Formula  Case  Functional  Remark  FS energy vs. bare neutral DB, H2(g) and a hole at the Al0.25Ga0.75N VB edge [eV]
(Ga2Al)≡N• dangling bond near the Si3N4/polar Al0.25Ga0.75N interfaces  1.0 Å into the Al0.25Ga0.75N from interface 2, the N face, (000-1), of Al0.25Ga0.75N against Si3N4, total charge +1, reaction: N-H + H on an anion → bare N + H2  HISS  one path at one site in one model; the bonds that change differ from those named; the end was held apart, and is no minimum; the H2 is bound to the site; a lower spin state wasn't relaxed; not checked against measurements  -0.92